crystal, space group, method, result
Ba₂CaZn₃, Cmmm, DFT-r2SCAN, L* 81; colour parameter a* -2; yellowness (b*) 3; CIELAB chroma C* 3
Zr₂ON₂, P1, DFT-r2SCAN, electron effective mass 0.70 m_e
Y₃TaB₇, Cmcm, DFT-r2SCAN, ρ × λ (worst axis) 51.5 ×10⁻¹⁶ Ω m²
NaLaSe4, P4/nbm, r2SCAN+rVV10 shifted to the HSE06 gap, "calculated onset energy in excess of the band gap E_g 0.85 eV; E_onset (direct absorption, α = 10/μm) 2.72 eV; α_direct at λ = 589 nm 0.00 per μm; ideal solar cell efficiency for a 0.5 μm thick absorber with direct absorption only 9.4 %"
Ag₃CuIn₄Te₈, P-4, r2SCAN+rVV10, band-gap shift per unit pressure 60.1 meV/GPa; calculated volumetric deformation potential of the energy gap -2.80 eV; K 46.5 GPa
LiSrFeF₆, P2₁/c, r2SCAN+U, number of 3d electrons per iron atom in filled states 5.5; band center ε_3d − E_VBM of occupied Fe states -4.92 eV; number of 2p electrons per fluorine atom in filled states 5.7; band center ε_2p − E_VBM of occupied F states -2.01 eV
Ag₂BiSbS₄, Imma, DFT-r2SCAN, conduction-band effective mass along a 0.24 m_e; c-axis electron effective mass 0.30 m_e; effective mass of electrons along the crystallographic b axis 0.35 m_e
Mg₃₀CoNbO₃₂, P4/mmm, r2SCAN+U, cobalt electric field gradient (V_zz) -0.92 ×10²¹ V/m²; electric field gradient asymmetry η at the cobalt nucleus 0.00; unsigned quadrupole coupling constant (QCC) of Co 9.31 MHz; highest Co NQR frequency 1.99 MHz; niobium electric field gradient (V_zz) -8.95 ×10²¹ V/m²; electric field gradient asymmetry η at the niobium nucleus 0.00
Y6BiAs2Se3, C2/m, r2SCAN+rVV10, partial DOS of Y 4d states at E_F per eV and Y atom 0.57; partial DOS of Bi 6s states at E_F per eV and Bi atom 0.005; partial DOS of Bi 6p states at E_F per eV and Bi atom 0.14; partial DOS of As 4s states at E_F per eV and As atom 0.003; partial DOS of As 4p states at E_F per eV and As atom 0.057; partial DOS of Se 4p states at E_F per eV and Se atom 0.070
Ag₂MnGaSe₄, I-4, DFT-HSE06, calculated band gap 0.00 eV
Li2C5O5·2H2O, C2/c, r2SCAN+rVV10, hole density-of-states effective mass 4.3 m_e; hole effective density of states (Nv) at 300 K 2.2e+20 per cm³; energy separation between the two highest valence bands 0.44 eV
H2BOF3, P21/c, r2SCAN with spin–orbit coupling, SOC-induced valence-band spin splitting 0.00 meV; α (VB spin splitting) 0.00 eV Å; spin-orbit-induced spin splitting in the conduction band 0.00 meV; spin-splitting strength α in the conduction band 0.00 eV Å
La2AuSn, P21/m, DFT-r2SCAN, "bare plasma frequency ω_pl 2.10 eV; v_F,rms 2.48 ×10⁵ m/s; ρ_0λ product 29.9 ×10⁻¹⁶ Ω m²; lowest plasma frequency ω_p 1.78 eV; maximum Drude plasma frequency 2.45 eV; ρ_0λ along the best axis 23.7 ×10⁻¹⁶ Ω m²"
C₈H₁₀N₄O₅, P-1, r2SCAN+rVV10, Bader volume averaged over C sites 8.7 Å^3; Bader volume averaged over H sites 4.2 Å^3; Bader volume averaged over O sites 16.1 Å^3; Bader volume averaged over N sites 12.2 Å^3
Bi₁₇W₃O₃₃, P1, r2SCAN+U, E above hull 53 meV atom⁻¹; density 9.01 g/cm3
AgIn₃Sn, Fmmm, DFT-r2SCAN, "bare plasma frequency ω_pl 6.41 eV; v_F,rms 10.1 ×10⁵ m/s; ρ_0λ product 12.8 ×10⁻¹⁶ Ω m²; lowest plasma frequency ω_p 5.13 eV; maximum Drude plasma frequency 7.80 eV; ρ_0λ along the best axis 9.10 ×10⁻¹⁶ Ω m²"